DFT results

Crystal  System  Theory  Remark  Enthalpy at 298 K relative to the separated reactants [kJ/mol]
the reactant complex of the gas-phase reaction Si(OCH3)3(CH2CH2CH3) + SiF(OH)(OSiH3)2 → Si(OCH3)2(CH2CH2CH3)(OSiF(OSiH3)2) + CH3OH  singlet; second reactant: a molecular model of a silanol beside a fluoride; surface modeled: silica  PBE0-D3(BJ)//ωB97X-D3(BJ)  not checked against measurements  -51.5
product complex of the gas-phase silylation Ti(N(CH3)2)4 + SiH4 → Ti(N(CH3)2)3(SiH3) + HN(CH3)2  multiplicity: singlet  ωB97M-V//ωB97X-D3(BJ)  not checked against measurements  40.3
reactant complex of the gas-phase reaction Ru(dmbd)(CO)2 + C6H5OH → RuH(OC6H5)(dmbd)(CO)2  singlet; second reactant: a molecular model of a phenolic hydroxyl; surface modeled: an oxidised carbon mask, or a resist; dmbd: 2,3-dimethylbutadiene  PW6B95-D3(BJ)//ωB97X-D3(BJ)  not checked against measurements  -64.1
product complex of the gas-phase reaction Si(CH3)3(N(CH3)2) + HOSiH2OSiH2OH → Si(CH3)3(OSiH2OSiH2OH) + HN(CH3)2  singlet; second reactant: a molecular model of a pair of neighbouring silanols; surface modeled: silica  PW6B95-D3(BJ)//ωB97X-D3(BJ)  not checked against measurements  -127.5
reactant complex of the gas-phase reaction Si(CH3)3(NHSi(CH3)3) + HOSiH2OSiH2OH → Si(CH3)3(OSiH2OSiH2OH) + Si(CH3)3(NH2)  singlet; path: proton relay through the neighboring OH; second reactant: a molecular model of a pair of neighbouring silanols; surface modeled: silica  PBE0-D3(BJ)//ωB97X-D3(BJ)  not checked against measurements  -51.1
reactant-side complex (gas-phase ligand exchange, SiH(CH3)3 + AlCl3 → SiHCl(CH3)2 + Al(CH3)Cl2)  multiplicity: singlet  PW6B95-D3(BJ)//ωB97X-D3(BJ)  not checked against measurements  -62.9
reactant complex of the gas-phase oxidative addition Rh(acac)(CO) + CH3CH2I → Rh(C2H5)(acac)I(CO)  singlet; acac: acetylacetonate  ωB97M-V//ωB97X-D3(BJ)  not checked against measurements  -112.2
reactant complex for gas-phase oxidative addition of CH3CH2I to RhCl(PF3)2 to give Rh(C2H5)ClI(PF3)2  multiplicity: singlet  PBE0-D3(BJ)//ωB97X-D3(BJ)  not checked against measurements  -106.0
intermediate in the gas-phase ligand-exchange reaction In(CH3)3 + BH3 → InH(CH3)2 + BH2CH3  in the singlet state, with the new bonds and those yet to be cleaved  r2SCAN-D4//ωB97X-D3(BJ)  not checked against measurements  -133.6
an intermediate of the gas-phase ligand exchange AlF3 + AlH3 → AlHF2 + AlH2F  singlet, with both the old and the new bonds  ωB97M-V//ωB97X-D3(BJ)  not checked against measurements  -160.5
WOF4···SiH2Cl2 reactant complex on the gas-phase addition pathway to W(SiH2ClO)ClF4  multiplicity: singlet  r2SCAN-D4//ωB97X-D3(BJ)  not checked against measurements  -27.0
GaF3···SiH3N(CH3)2 reactant complex on the gas-phase ligand-exchange pathway to Ga(N(CH3)2)F2 + SiH3F  multiplicity: singlet  PW6B95-D3(BJ)//ωB97X-D3(BJ)  not checked against measurements  -150.6
reactant complex of the gas-phase oxidative addition RhCp + CH3OH → RhH(CH3O)Cp  on the triplet surface  PBE0-D3(BJ)//ωB97X-D3(BJ)  not checked against measurements  -63.3
product complex of the gas-phase silylation Cu(P(CH3)3)Cp + SiH4 → Cu(P(CH3)3)(SiH3) + CpH  multiplicity: singlet  PBE0-D3(BJ)//ωB97X-D3(BJ)  not checked against measurements  16.8
the reactant complex of the gas-phase addition MoO2I2 + HCHO → Mo(HCOO)(OH)I2  singlet  PBE0-D3(BJ)//ωB97X-D3(BJ)  not checked against measurements  -24.6
reactant-side complex (gas-phase protolysis, Zn(C2H5)2 + CH3OH → Zn(C2H5)(CH3O) + C2H6)  multiplicity: singlet  PW6B95-D3(BJ)//ωB97X-D3(BJ)  not checked against measurements  -26.8